We ran r2SCAN on Sc3Ir4Al8 in Fm-3m and found that its reflectance at 450 nm is 42 %, its reflectance at 550 nm is 41 %, its reflectance at 633 nm is 41 % and its reflectance at 650 nm is 40 %.
When AuGeSi in Amm2 is calculated with r2SCAN, the reflectance at 450 nm is 50 %, the reflectance at 550 nm is 42 %, the reflectance at 633 nm is 41 % and the reflectance at 650 nm is 41 %.
We ran r2SCAN on La6ZnIn5 in Cmmm, No. 65 and found that its reflectance at 450 nm is 57 %, its reflectance at 550 nm is 61 %, its reflectance at 633 nm is 56 % and its reflectance at 650 nm is 56 %.
We ran r2SCAN on HfNbSb in Pmmn, No. 59 and found that its reflectance at 450 nm is 52 %, its reflectance at 550 nm is 53 %, its reflectance at 633 nm is 51 % and its reflectance at 650 nm is 51 %.
When V2Co3B2 in Cmmm, No. 65 is calculated with r2SCAN, the reflectance at 450 nm is 59 %, the reflectance at 550 nm is 59 %, the reflectance at 633 nm is 58 % and the reflectance at 650 nm is 58 %.
When La2Au6Si3 in P-62m, No. 189 is calculated with r2SCAN, the reflectance at 450 nm is 44 %, the reflectance at 550 nm is 47 %, the reflectance at 633 nm is 51 % and the reflectance at 650 nm is 52 %.
When Sr2Mg in I4/mmm is calculated with r2SCAN, the reflectance at 450 nm is 49 %, the reflectance at 550 nm is 61 %, the reflectance at 633 nm is 65 % and the reflectance at 650 nm is 67 %.
When GdPtBi in F-43m, No. 216 is calculated with r²SCAN+rVV10, the reflectance at 450 nm is 45 %, the reflectance at 550 nm is 51 %, the reflectance at 633 nm is 48 % and the reflectance at 650 nm is 48 %.
When La2AgZn4Si3 in P-4m2, No. 115 is calculated with r2SCAN, the reflectance at 450 nm is 54 %, the reflectance at 550 nm is 54 %, the reflectance at 633 nm is 54 % and the reflectance at 650 nm is 54 %.
When Ba2Mg3Ga in R-3m, No. 166 is calculated with r2SCAN, the reflectance at 450 nm is 51 %, the reflectance at 550 nm is 59 %, the reflectance at 633 nm is 61 % and the reflectance at 650 nm is 61 %.
When BaAg6Au6 in Immm, No. 71 is calculated with r2SCAN, the reflectance at 450 nm is 52 %, the reflectance at 550 nm is 72 %, the reflectance at 633 nm is 75 % and the reflectance at 650 nm is 75 %.
We ran r2SCAN on Ba2Pt6AlP in R-3m, No. 166 and found that its reflectance at 450 nm is 50 %, its reflectance at 550 nm is 49 %, its reflectance at 633 nm is 48 % and its reflectance at 650 nm is 48 %.
When Y8GeAs3Te3 in R-3m, No. 166 is calculated with r²SCAN+rVV10, the reflectance at 450 nm is 32 %, the reflectance at 550 nm is 26 %, the reflectance at 633 nm is 28 % and the reflectance at 650 nm is 27 %.
We ran r²SCAN+rVV10 on Ba2RuCuN in P4/mmm, No. 123 and found that its reflectance at 450 nm is 46 %, its reflectance at 550 nm is 48 %, its reflectance at 633 nm is 51 % and its reflectance at 650 nm is 52 %.
When Y2Cu5Zn5 in Pmmm is calculated with r2SCAN, the reflectance at 450 nm is 38 %, the reflectance at 550 nm is 66 %, the reflectance at 633 nm is 76 % and the reflectance at 650 nm is 77 %.
We ran r2SCAN on ScFe4Zn8 in I4/mmm and found that its reflectance at 450 nm is 57 %, its reflectance at 550 nm is 55 %, its reflectance at 633 nm is 52 % and its reflectance at 650 nm is 52 %.